Computed values

Hf3VS8 (space group P-3m1), +2% biaxial strain in the (0001) plane by DFT-LDA -> net spin moment 0.1 μB/atom
TaCrMoC3 (space group P3m1) by DFT (PBEsol) -> net spin moment 0.2 μB/atom
CoTiO2Br2, sheet, -1% uniaxial strain in its plane, at right angles to a shortest lattice vector by DFT-LDA -> net spin moment 0.5 μB/atom
Cr1 F6 Li1 Mn1 (space group P42nm) by PBE+U -> net spin moment 0.9 μB/atom; vs experiment: Cr1 F6 Li1 Mn1 (phase not stated): saturation moment per atom = 0.456 μB (4.2 K)
Br5 Cr2 I1, ultrathin sheet, in-plane εxx = εyy = +1% by DFT (PBE) -> net spin moment 0.8 μB/atom
Re1 S3 Se1 W1 (space group P3m1) by PBE+D3(BJ) -> net spin moment 0.1 μB/atom
Mg1 Ni1 O2 (space group P3m1) by revPBE -> net spin moment 0.5 μB/atom
S1 Se3 V2 (space group P3m1), (0001)-plane biaxial strain: +2% by DFT (PBE) -> net spin moment 0.3 μB/atom
HfReS2Se2 (space group P-6m2), on the lattice of MoReS2Se2 by DFT-LDA -> net spin moment 0.0 μB/atom
neodymium monosulfide (space group Fm-3m) by PBE+U -> net spin moment 1.6 μB/atom
Co1 In1 Ni1 (space group P3m1) by LAK -> net spin moment 0.6 μB/atom
iron(II) oxide (space group Fm-3m) by LDA (VWN) -> net spin moment 2.0 μB/atom